First-principles data

When MgHgZn6S4Te4 [Pm] is calculated with HSE06 (remark: doubtful: it includes the strain energy of another functional's geometry), the MgZn₃S₂Te₂–HgZn₃S₂Te₂ mixing energy (R3m endmembers as reference) is -1.708 meV/atom.